{"formula": "(100)-oriented rutile-type ZrO2 surface", "case": "9.8 Å thick", "measured": "ZrO2 (monoclinic, P21/c): mean surface energy 1.9 J/m² (surface enthalpy, derived from experimental data)", "xc": "MACE-MPA-0+D3(BJ) (machine-learned potential)", "surface energy [J/m2]": 1.33}
{"formula": "(100)-oriented Mg2Cd2HgTeSe4 surface", "sg": "C2, no. 5", "case": "9.7 Å thick", "xc": "PET-OMAD-S (machine-learned potential)", "surface energy [J/m2]": 0.56}
{"formula": "Y2AlSnGe2", "sg": "C2/m", "case": "(100) surface, 20.8 Å film", "xc": "PBE", "surface energy [J/m2]": 1.05}
{"formula": "(010)-oriented TiMoAl6 surface", "sg": "C2/m, no. 12", "case": "5.7 Å thick", "xc": "PET-OMAD-S (machine-learned potential)", "surface energy [J/m2]": 1.93}
{"formula": "(110)-oriented Ti2ZrCN2 surface", "sg": "I4mm, no. 107", "case": "6.5 Å thick", "xc": "PET-OMat-S (machine-learned potential)", "surface energy [J/m2]": 1.22}
{"formula": "(11-20)-oriented Ag surface", "sg": "R-3m, no. 166", "case": "5.7 Å thick", "measured": "Ag (Fm-3m): mean surface energy 1.12 J/m² (polycrystal)", "xc": "MACE-MPA-0 (machine-learned potential)", "surface energy [J/m2]": 0.82}
{"formula": "(001)-oriented Ta surface", "sg": "Im-3m, no. 229", "case": "6.6 Å thick", "measured": "Ta (bcc, Im-3m): mean surface energy 2.9 J/m² (best value, extrapolated to 0 K)", "xc": "PBE", "remark": "doubtful: it includes the strain energy of another functional's geometry", "surface energy [J/m2]": 2.75}
{"formula": "(010)-oriented ordered Zr1.5Ti0.5N surface", "sg": "Amm2, no. 38", "case": "7.7 Å thick", "xc": "MACE-MPA-0 (machine-learned potential)", "surface energy [J/m2]": 1.99}